Simulation summary

As₃B₄In₂Sb₃ in P3m1
functional: GGA-PBEsol
remark: without LO-TO splitting
highest optical phonon frequency at Γ: 629 cm⁻¹

B2 AlPd in Pm-3m
functional: EAM (force field)
remark: without LO-TO splitting
highest optical phonon frequency at Γ: 215 cm⁻¹

Pb₄SeTe₃ in Cmmm
functional: PET-MAD-S 1.6 (machine-learned potential)
remark: without LO-TO splitting
highest optical phonon frequency at Γ: 111 cm⁻¹

GeLi₂RaSe₄ in I-42m, (001)-plane biaxial strain: +0.8%
functional: r²SCAN
remark: without LO-TO splitting
highest optical phonon frequency at Γ: 285 cm⁻¹

AuLa₃S₆ in P-1, (001)-plane biaxial strain: -3.6%
functional: r²SCAN
remark: without LO-TO splitting
highest optical phonon frequency at Γ: 362 cm⁻¹

AuInSe₂ in R3m
functional: vdW-DF-cx
remark: without LO-TO splitting
highest optical phonon frequency at Γ: 162 cm⁻¹

BNiRh₂Y in P4/mmm, ε_[100] = -1%, uniaxial
functional: HSE
remark: without LO-TO splitting
highest optical phonon frequency at Γ: 536 cm⁻¹

Mo₂Te₈TiW in Pmm2, pressure: 1.5 GPa
functional: r2SCAN+rVV10
remark: without LO-TO splitting
highest optical phonon frequency at Γ: 292 cm⁻¹

YZr2Al in P4/mmm, on the lattice of ScZr2Al
functional: HSE
remark: without LO-TO splitting
highest optical phonon frequency at Γ: 259 cm⁻¹

Zr2CoNi in P21/m, +0.5% biaxial strain in the (001) plane
functional: GGA-PBEsol
remark: without LO-TO splitting
highest optical phonon frequency at Γ: 221 cm⁻¹

AlCs₂ScTe₄ in C2, (001)-plane biaxial strain: +2%
functional: r²SCAN
remark: without LO-TO splitting
highest optical phonon frequency at Γ: 340 cm⁻¹

Mg₂STe₄Zn₃ in R3m
functional: r²SCAN
remark: without LO-TO splitting
highest optical phonon frequency at Γ: 316 cm⁻¹

LaSi₃Zn in I-4m2
functional: GGA-PBEsol
remark: without LO-TO splitting
highest optical phonon frequency at Γ: 353 cm⁻¹

NbS in Pm-3m
functional: GGA-PBEsol
remark: without LO-TO splitting
highest optical phonon frequency at Γ: 399 cm⁻¹

AgO₄Rb₂V in I-42m, pressure: 2.5 GPa
functional: r²SCAN
remark: without LO-TO splitting
highest optical phonon frequency at Γ: 824 cm⁻¹

Hf3TiO8 in C2/m, -2.4% biaxial strain in the (001) plane, other dimensions held
functional: r²SCAN
remark: without LO-TO splitting
highest optical phonon frequency at Γ: 856 cm⁻¹

I₄InK₃ in I4/mmm, ε_[100] = +1%, uniaxial
functional: r²SCAN
remark: without LO-TO splitting
highest optical phonon frequency at Γ: 111 cm⁻¹

ScTi₅W₂Zn₄ in I4/mmm
functional: r²SCAN
remark: without LO-TO splitting
highest optical phonon frequency at Γ: 271 cm⁻¹

RbSrCO3F in P-6m2
functional: r²SCAN
remark: without LO-TO splitting
highest optical phonon frequency at Γ: 1445 cm⁻¹

Ag₂PS₃ in Imm2
functional: GGA-PBEsol
remark: without LO-TO splitting
highest optical phonon frequency at Γ: 477 cm⁻¹

Ge₂Pb₂Si in Cm, in the Sn₂SiGe₂ lattice
functional: PET-OMat-S (machine-learned potential)
remark: without LO-TO splitting
highest optical phonon frequency at Γ: 368 cm⁻¹

CuGaLaNi in R3m, uniaxial ε_[1-100] = +3%, ε⊥ = 0
functional: MACE-MPA-0 (machine-learned potential)
remark: without LO-TO splitting
highest optical phonon frequency at Γ: 192 cm⁻¹

delafossite CuO₂Y in R-3m, ε_[11-20] = -1%, uniaxial
functional: GGA-PBEsol
remark: without LO-TO splitting
highest optical phonon frequency at Γ: 676 cm⁻¹

K₂S₄SnSr in I-42m, (001)-plane biaxial strain: -1.5%
functional: GGA-PBEsol
remark: without LO-TO splitting
highest optical phonon frequency at Γ: 324 cm⁻¹